DFT results

periclase (magnesium oxide), B-Ti pair (BMg–TiMg), charge 0, spin 3/2, about C1 symmetry, nucleus: Mg with 6 O at 2.02 to 2.12 Å and 1 B at 2.53 Å, 4.26 Å from the atom with the most spin by PBEsol on HSE06 geometries (remark: a state with opposed spins is lower; the ground state is unsure) → ²⁵Mg quadrupolar coupling constant C_Q -3.21 MHz, site spin magnetisation (Voronoi-cell integration) 0.009 electrons
hexagonal gallium nitride, Mg-Mn pair (MgGa–MnGa), charge 0, spin 3/2, about Cs symmetry, nucleus: Mg with 4 N at 2.02 to 2.12 Å, part of the defect, 3.18 Å from the atom with the most spin by DD-PBE0 on HSE06 geometries → ²⁵Mg quadrupolar coupling constant C_Q 7.09 MHz, site spin magnetisation (Voronoi-cell integration) 0.004 electrons
theta-Al2O3 in C2/m, Hf on Al's site next to Mg on Al's site, charge -1, spin 1/2, on the Al site with 6 O at a mean 1.93 Å and the Al site with 6 O at a mean 1.93 Å, about C1 symmetry, nucleus: Mg with 6 O at 1.97 to 2.19 Å, part of the defect, 3.15 Å from the atom with the most spin by DD-PBE0 on HSE06 geometries → ²⁵Mg quadrupolar coupling constant C_Q 6.41 MHz, site spin magnetisation (Voronoi-cell integration) 0.000 electrons
beta-gallium oxide in C2/m, Fe-Mg pair (FeGa–MgGa), charge +1, spin 3/2, on the Ga site with 6 O at a mean 2.00 Å and the Ga site with 6 O at a mean 2.00 Å, about C1 symmetry, nucleus: Mg with 6 O at 1.97 to 2.20 Å, part of the defect, 3.08 Å from the atom with the most spin by PBEsol on HSE06 geometries (remark: the ground state is unsure; the sign means little, as η is near 1) → ²⁵Mg quadrupolar coupling constant C_Q 7.68 MHz
wurtzite aluminum nitride in P63mc, C-Mg pair (CN–MgAl), charge -1, spin 1/2, about C3v symmetry, nucleus: Mg with 3 N at 2.01 to 2.02 Å and 1 C at 2.16 Å, part of the defect, 2.16 Å from the atom with the most spin by DD-PBE0 on HSE06 geometries → ²⁵Mg quadrupolar coupling constant C_Q 14.0 MHz, site spin magnetisation (Voronoi-cell integration) 0.082 electrons
h-BN in P63/mmc, Mg on B's site next to Mg on B's site, at the measured lattice, charge -1, spin 1/2, about C1 symmetry, nucleus: Mg with 4 N at 1.89 to 2.37 Å, part of the defect, 2.0 Å from the atom with the most spin by HSE06 hybrid DFT (remark: this charge is never the stable one) → ²⁵Mg quadrupolar coupling constant C_Q -15.4 MHz, EFG asymmetry (V_xx − V_yy)/V_zz 0.73, site spin magnetisation (Voronoi-cell integration) -0.002 electrons, N_s↑ − N_s↓ in the atom's PAW sphere -0.002 electrons, p-orbital spin population in the atom's PAW sphere -0.001 electrons, d contribution to the site's PAW-sphere spin magnetisation 0.002 electrons
4H-silicon carbide, Mg-C pair (Mg_Si–C_i), 4H polytype, charge +1, spin 1/2, on the quasi-cubic site of Si, about Cs symmetry, nucleus: Mg with 5 C at 1.89 to 2.11 Å and 3 Si at 2.32 to 2.55 Å, part of the defect, 1.91 Å from the atom with the most spin by r2SCAN on HSE06 geometries → ²⁵Mg quadrupolar coupling constant C_Q -26.8 MHz, site spin magnetisation (Voronoi-cell integration) 0.021 electrons